We ran HSEsol on manganese(II) selenide (space group P63/mmc) (remark: not the ground state) and found that its net moment is 2.45 μB/atom.